Si(nPr)Cl3 adsorbed on amorphous SiO2 with 4.1 OH per nm², coverage 0.69 per nm², intact / rev-vdW-DF2//r2SCAN+rVV10 (remark: the same calculation in r2SCAN+rVV10 missed its lab check; one small patch, and a learned potential made the glass; the surface is metastable, as it has a lower form) / E_ads (negative for stable adsorption): -0.79 eV